{"formula": "ordered CsIn0.5Al0.5Cl3", "sg": "Fm-3m, No. 225", "xc": "HSE", "calculated E_gap [eV]": 3.51}
{"formula": "ZrScCN", "sg": "P4/mmm, No. 123", "xc": "r²SCAN", "formation energy per atom [eV atom⁻¹]": -1.54}
{"formula": "Ho4Ba3O9", "sg": "R32, No. 155", "xc": "r²SCAN", "formation energy per atom [eV atom⁻¹]": -3.51}
{"formula": "monoclinic Ga2O3", "xc": "G0W0 from r2SCAN", "minimum direct band gap Eg (G0W0 on r2SCAN) [eV]": 5.00, "r2SCAN-based G0W0 direct–fundamental gap difference [eV]": 0.09, "experimental value": "smallest direct gap = 4.9 eV (β, ARPES)"}
{"formula": "ReNaO4", "sg": "I-42m, No. 121", "xc": "r2SCAN, of the electrons alone, at long wavelengths", "refractive index": 1.673, "birefringence": 0.043}
{"formula": "ThAs", "sg": "Fm-3m, No. 225", "xc": "PET-MAD, quasi-harmonic to first order, on a structure that the potential relaxed and DFT didn't", "thermal expansion coefficient along the c axis at 300 K from a machine-learned potential [ppm/°C]": 8.1}
{"formula": "Pa2Sb3Te", "sg": "P4mm, No. 99", "xc": "r2SCAN+rVV10", "density [g/cm³]": 9.45, "formation energy with respect to competing phases [meV atom⁻¹]": -3, "E_coh [eV atom⁻¹]": 4.85, "total DOS at the Fermi energy [per eV per atom]": 0.46}
{"formula": "ZnMnCa2Sb2F2", "sg": "R3m, No. 160", "xc": "HSE", "calculated E_gap [eV]": 1.20}
{"formula": "HgH2PO4", "sg": "P-1, No. 2", "xc": "HSE06+D3", "magnetization M [μB/atom]": 0.00}
{"formula": "UHgSr2O6", "sg": "R-3m, No. 166", "xc": "r²SCAN", "density [g/cm³]": 7.16, "formation energy with respect to competing phases [meV atom⁻¹]": -1, "E_coh [eV atom⁻¹]": 5.47}
{"formula": "InPd5Se", "sg": "P4/mmm, No. 123", "xc": "r²SCAN", "cell volume per atom [Å^3/atom]": 16.5}
{"formula": "BiAgSeS", "sg": "Pmn2_1, No. 31", "xc": "r2SCAN+D4", "cell volume per atom [Å^3/atom]": 23.7}
{"formula": "Na2PtTe2", "sg": "Cmc21", "xc": "r²SCAN", "magnetization M [μB/atom]": 0.00}
{"formula": "PdLi2Ge2", "sg": "I4_1/amd, No. 141", "xc": "r²SCAN", "formation energy per atom [eV atom⁻¹]": -0.43}
{"formula": "TaBiBrF7", "sg": "P1, No. 1", "xc": "r²SCAN", "calculated E_gap [eV]": 3.92}
{"formula": "Tl3PO3S", "sg": "P6_3, No. 173", "xc": "G0W0 from r2SCAN (with r2SCAN's spin-orbit coupling added)", "calculated lowest direct energy gap at the G0W0 level including spin–orbit interaction [eV]": 3.84, "calculated G0W0+SOC direct–fundamental gap difference [eV]": 0.18}
{"formula": "CdPdSb", "sg": "F-43m, No. 216", "xc": "r2SCAN+rVV10", "formation energy per atom [eV atom⁻¹]": -0.37}
{"formula": "chalcopyrite GaAgS2", "case": "temperature: 300", "xc": "r²SCAN", "phonon thermal conductivity κph in the direction where it is highest, from the Boltzmann equation with r2SCAN at 300 K [W/(m K)]": 1.10, "average LTC at 300 K excluding isotope scattering, from r2SCAN Boltzmann transport calculations [W/(m K)]": 1.05, "r2SCAN average phonon linewidth-to-frequency ratio at 300 K [%]": 3.6, "relative coherence contribution to the lattice thermal conductivity at 300 K (r2SCAN) [%]": 12, "four-phonon scattering rate of heat-carrying phonons normalized to their total rate at 300 K (Boltzmann equation, r2SCAN functional) [%]": 31, "phonon MFP at 50% of cumulative κL at 300 K from the Boltzmann transport equation with r2SCAN [nm]": 13.4}
{"formula": "PbTl2Se3", "sg": "I4/mmm, No. 139", "xc": "PBEsol with the coupling to phonons", "Sommerfeld constant γ [mJ/(mol K²)]": 9.99}
{"formula": "R-Nb2O5", "xc": "r2SCAN, of the electrons alone", "refractive index": 2.181, "birefringence": 0.087, "experimental value": "Nb2O5 (B, C2/c): refractive index = 2.64 (at 632.8 nm)"}
{"formula": "Pd2B", "sg": "Pnnm, No. 58", "xc": "r²SCAN", "density [g/cm³]": 9.76, "formation energy with respect to competing phases [meV atom⁻¹]": -32, "E_coh [eV atom⁻¹]": 5.07, "total DOS at the Fermi energy [per eV per atom]": 0.26, "experimental value": "density = 9.93 g/cm³ (orthorhombic, theoretical density from lattice)"}
{"formula": "Cu2Li", "sg": "I4/mmm, No. 139", "xc": "GGA-PBEsol", "room-temperature resistivity [uOhm cm]": 3.9}
{"formula": "Sr3Pb4Te7", "sg": "R3", "xc": "r2SCAN+rVV10, averaged at 300 K", "avg. mh* [m_e]": 0.64}
{"formula": "ScAgTe2", "sg": "R-3m, No. 166", "case": "temperature: 600, bands: hse06, doping: 19", "xc": "Boltzmann transport at a constant relaxation time (r2SCAN's bands fitted to HSE06's, with spin-orbit coupling)", "CRTA Seebeck coefficient α at 600 K for 10¹⁹ cm⁻³ electron doping [uV/K]": -466, "conductivity mass of electrons (n = 10¹⁹ cm⁻³, T = 600 K) [m_e]": 0.81, "electron Fermi-surface complexity factor (carrier density 10¹⁹ cm⁻³, T = 600 K)": 3.5, "n-type PF_max (600 K, τ = 10 fs) [μW/(cm K²)]": 42.4, "peak thermoelectric power factor (PF) for electrons along the most favorable axis at 600 K with a constant relaxation time of 10 fs [μW/(cm K²)]": 55.2, "peak σS² along the most favorable axis relative to σS² along the least favorable axis at equal n-type doping (600 K)": 2.7}
{"formula": "HgRhY2", "sg": "Fm-3m, No. 225", "xc": "GGA-PBEsol", "formation energy per atom [eV atom⁻¹]": -0.64}
{"formula": "Sn2AuIrTi2", "sg": "P-4m2, No. 115", "case": "temperature: 300", "xc": "Boltzmann equation in PET-MAD (on a structure that the potential relaxed and DFT didn't)", "mean free path above which phonons carry half of the heat at 300 K (Boltzmann transport, machine-learned potential) [nm]": 89.9}
{"formula": "TlLi3F6", "sg": "P-3c1, No. 165", "xc": "r²SCAN", "formation energy per atom [eV atom⁻¹]": -2.70}
{"formula": "Zr2CN", "sg": "R-3m", "xc": "r²SCAN", "lowest principal value of ρe-ph at 300 K from the r2SCAN functional [uOhm cm]": 12.58, "maximum-to-minimum directional resistivity ratio from the r²SCAN functional": 1.04, "Ziman resistivity ρe-ph at T = 77 K (r²SCAN) [uOhm cm]": 0.80, "temperature coefficient of resistivity (TCR) due to electron-phonon scattering at 300 K [% per K]": 0.48, "r2SCAN Drude scattering time τ at 300 K [fs]": 8.9, "intraband plasma energy at the r2SCAN level [eV]": 6.55}
{"formula": "Pb3TeSe2", "sg": "P-3m1, No. 164", "xc": "HSE", "calculated direct gap Eg^dir [eV]": 0.87}
{"formula": "LaAu5", "sg": "P6/mmm", "xc": "r2SCAN+rVV10", "magnetization M [μB/atom]": 0.00}
{"formula": "AgYS2", "sg": "R-3m, No. 166", "xc": "r2SCAN, of the electrons alone, at long wavelengths", "birefringence": 0.122, "refractive index": 2.624}
{"formula": "Nb2Ba4O9", "sg": "P6_3/m, No. 176", "xc": "HSE", "calculated direct gap Eg^dir [eV]": 5.17}